Computed values

MgTa2O6 (P42/mnm, no. 136), (0 0 1) face, slab thickness = 13.8 Å
functional: MACE-MPA-0 (machine-learned potential)
specific surface energy: 1.80 J/m^2

RuNi (C2/m, no. 12), (1 0 0) face, slab thickness = 8.3 Å
functional: DFT-LDA
specific surface energy: 2.84 J/m^2

rock-salt CaTe (Fm-3m, no. 225), (1 1 0) face, slab thickness = 15.6 Å
functional: DFT (PBEsol)
specific surface energy: 0.69 J/m^2

FeCoNi (Imm2, no. 44), (1 0 0) face, slab thickness = 3.7 Å
functional: DFT (PBE)
specific surface energy: 2.29 J/m^2

ordered Sc0.5In0.5N (Pmmn, no. 59), (0 1 0) face, slab thickness = 6.9 Å
functional: DFT-LDA
remark: doubtful: it includes the strain energy of another functional's geometry
specific surface energy: 1.22 J/m^2

ordered Mo0.5W0.5Si2 (Cmmm, no. 65), (1 0 0) face, slab thickness = 6.8 Å
functional: DFT (PBEsol)
specific surface energy: 2.48 J/m^2

hcp Li, (0001) face, slab thickness = 15.0 Å
functional: revPBE
remark: doubtful: it includes the strain energy of another functional's geometry
specific surface energy: 0.49 J/m^2

orthorhombic PtSi, (1 0 0) face, slab thickness = 5.6 Å
functional: PET-OMAD-S (machine-learned potential)
specific surface energy: 1.63 J/m^2

TiMoN2 (P-3m1, no. 164), (10-10) face, slab thickness = 7.3 Å
functional: PET-OMat-S (machine-learned potential)
specific surface energy: 1.68 J/m^2

ZnHgSeTe (R3m), (11-20) surface, 8.8 Å film
functional: PET-OMAD-S (machine-learned potential)
specific surface energy: 0.12 J/m^2

YTe (P63/mmc), (11-20) surface, 10.6 Å film
functional: DFT (PBE)
specific surface energy: 0.71 J/m^2

α-Ga2O3 (R-3c), (0001) surface, 4.5 Å film
functional: MACE-MPA-0+D3(BJ) (machine-learned potential)
specific surface energy: 1.47 J/m^2